Calculated properties

crystal	symmetry	method	remark	enthalpy of mixing ΔH<sub>mix</sub> from the P2/m end members YSc<sub>2</sub>AlN<sub>4</sub> and YGa<sub>2</sub>AlN<sub>4</sub> [meV per atom]
Al1 Ga1 N4 Sc1 Y1	P2/m	GGA-PBE	doubtful: the cell and its end members may not have kept one structure	46.00